First-principles data

AgCa5 [P4/mmm]; GAM; density of states within about 0.2 eV of the Fermi level: 1.143 states/eV per atom
MoTaB(0 0 1) [Cmcm], 4.7 Å thin film; DFT (r2SCAN); density of states within about 0.2 eV of the Fermi level: 0.447 states/eV per atom
NiCo, slab cut parallel to the (001) plane, ~8 Å slab cut parallel to the {10-11} planes of the hexagonal parent structure; DFT-PBEsol; density of states within about 0.2 eV of the Fermi level: 1.234 states/eV per atom; spin polarisation near the Fermi level: -74.60 %; largest spin moment on one atom: 1.742 μB
Al5Ni, slab cut parallel to the (110) plane, thickness of about 8 Å, with substitution of the outermost Al by Co; DFT-PBEsol; density of states within about 0.2 eV of the Fermi level: 1.069 states/eV per atom; spin polarisation near the Fermi level: -39.39 %; largest spin moment on one atom: 1.478 μB